Calculated properties

Se-substituted 2H-WS₂ (P63/mmc, 2.08% of S replaced, N_Se = 7.7×10²⁰ cm⁻³), bulk layered material, ordered neutral dopants, lattice constants fixed at pristine r2SCAN+rVV10 values, SOC neglected by r2SCAN on r2SCAN+rVV10 geometries (remark: not checked against measurements) -> energy of the conduction valley at 0.25 of the way from K to H relative to the band edge (undoped host) 0.168 eV, change on doping in the energy of the conduction valley at 0.25 of the way from K to H relative to the band edge 0.022 eV
2H-WSe₂ (P63/mmc) doped on the Se site to F/(F + Se) = 6.25% (2.0×10²¹ cm⁻³), bulk layered crystal, periodic neutral dopants, undoped r2SCAN+rVV10 lattice, site symmetry m, no SOC by TASK on r2SCAN+rVV10 geometries (remark: not checked against measurements; another form is close in energy, and other methods may prefer it) -> energy of the conduction valley at 0.25 of the way from K to H relative to the band edge (undoped host) 0.097 eV, change on doping in the energy of the conduction valley at 0.25 of the way from K to H relative to the band edge -0.065 eV, depth of the valence valley at K below the valence band edge (undoped host) 0.222 eV, change on doping in the depth of the valence valley at K below the valence band edge 0.004 eV
Os-substituted 2H-WS₂ (P63/mmc, 4.17% of W replaced, N_Os = 7.7×10²⁰ cm⁻³), bulk layered crystal, periodic neutral dopants, undoped r2SCAN+rVV10 lattice, site symmetry mm2, no SOC by HSE06 on r2SCAN+rVV10 geometries (remark: not checked against measurements) -> energy of the conduction valley at 0.25 of the way from K to H relative to the band edge (undoped host) 0.122 eV, change on doping in the energy of the conduction valley at 0.25 of the way from K to H relative to the band edge 0.040 eV